DFT results

lithium trititanate (P21/m), absolute temperature 300 K by r2SCAN → median velocity of phonons carrying heat along the best-conducting direction 3.2 km s⁻¹, κ-weighted median phonon lifetime for transport along the most conductive direction 3.7 ps
La2SnO2S3 (Pnma), holes by r2SCAN + SOC → absolute Seebeck coefficient S(T = 600 K) at doping level N = 1e+18 cm⁻³ 648 μV/K, absolute Seebeck coefficient S(T = 600 K) at doping level N = 1e+19 cm⁻³ 451 μV/K, absolute Seebeck coefficient S(T = 600 K) at doping level N = 1e+20 cm⁻³ 268 μV/K, absolute Seebeck coefficient S(T = 600 K) at doping level N = 1e+21 cm⁻³ 130 μV/K
Co2MnSn (Fm-3m) by r2SCAN → mean on-site interatomic force constant (IFC) for Co 157 N/m, mean on-site interatomic force constant (IFC) for Mn 144 N/m, mean on-site interatomic force constant (IFC) for Sn 217 N/m
Mg3MoN3 (Cmcm) by r2SCAN → per cent change in a-axis length for a unit-cell volume change of 1 per cent -0.25, relative change in lattice constant b (%) for a volume expansion of 1% 1.14, percent change in lattice parameter c per 1% change in volume 0.12